Simulation summary

Compound	Space group	Functional	ΔH$_f$ [eV atom⁻¹]
HgZnTe$_2$	P3m1, #156	PBEsol	-0.24